Compound, Symmetry, Case, Functional, Electron work function [eV]
Ti3V2Si3, P63/mcm, (10-11) surface, DFT (r2SCAN), 3.73
SrAg2Bi2 (112) surface, #129, -, DFT (PBEsol), 4.00
BaCaSn2, Cmcm, (021) surface, DFT (r2SCAN), 2.51
Bi6ZrO12 (11-20) surface, #148, -, r2SCAN+rVV10, 4.83
PdSnAs (011) surface, #14, -, DFT (r2SCAN), 4.37
Y2Rh3Ga9 (110) surface, #63, -, DFT (r2SCAN), 4.51
Nb5Ge3B (11-22) surface, #193, -, DFT (r2SCAN), 4.26
Pt8Zn, I4/mmm, (100) surface, DFT (r2SCAN), 5.19